Calculated properties

| Crystal | Symmetry | System | Functional | D(E) averaged from about 0.4 eV below to about 0.4 eV above E_F [states/eV per atom] |
|---|---|---|---|---|
| rhombohedral Pd4GeSe8 | No. 166 | - | DFT-r2SCAN | 0.442 |
| Ta2AlC MAX phase | - | Pb on the Al site, site fraction 1/8 | r2SCAN+SOC | 0.333 |
| monoclinic Mg3Zn8Ga | No. 8 | - | DFT-r2SCAN | 0.267 |
| orthorhombic Mg5Sc3 | No. 65 | Nb on the Sc site (14-fold site), site fraction 1/12 | DFT-r2SCAN | 0.774 |